Computed values

Crystal, Space group, Case, Functional, Remark, Result
Ba2CoZnO2S2, P3m1, +1.2% (0001) biaxial strain, DFT-PBEsol, -, magnetic moment 0.38 μB/atom
Ba2SrCaSe3S, C2/m, C2/m order with 42% unlike pairs, N12, doubtful: it includes the strain energy of another functional's geometry, formation energy -1.87 eV/atom